Computed values

According to DFT-r2SCAN, Na interstitial at the Si core of the vacancy-type Frank partial in hexagonal silicon carbide [#186] (4H polytype, b = 1/4[0001], line direction ⟨11-20⟩, fault plane (0001), lowest-energy core found, one defect every 12.3 Å along the line) has a nearest-neighbor distance of Na at the dislocation core, charge state +1 of 2.23 angstrom, a net atomic charge of Na at the dislocation core from Löwdin population analysis, charge state +1 of 0.79 e, a lowest-energy site to core center distance (q = +1) of 1.1 angstrom and an excess Voronoi volume of its most stable site in the clean dislocation core, for charge state +1 of 11.3 %.